Simulation summary

monoclinic (P21/c) HfO2 with Si on 6.25% of the cation sites, with the dopants filling adjacent cation planes in turn, normal to the polar phase's b axis (stress-free, Hf30Si2O64 cell) was studied in DFT-LDA, where its mean static k value at fixed strain equals 17.0, its smallest principal component of the clamped static dielectric tensor equals 14.3, its intermediate principal static dielectric constant at constant strain equals 17.3 and its largest principal low-frequency dielectric constant, clamped (fixed strain) equals 19.5.

A Zn atom (bonded to 4 O; to 5 O without the defect; 2.69 Å from the defect) at an O vacancy (charge +2; the missing O was bonded to 2 Ga and 2 Zn; nearest metals Ga at 2.2 Å, Ga at 2.4 Å, Zn at 2.5 Å, Zn at 2.7 Å and Ga at 3.0 Å) in amorphous GaZnO_x (Ga/Zn = 5/1) was studied in HSE06 on r2SCAN geometries (remark: such values missed their lab check; a learned potential made the glass; includes a lasting rearrangement of the glass), where its nuclear quadrupole coupling constant C_Q of ⁶⁷Zn equals 40.6 MHz.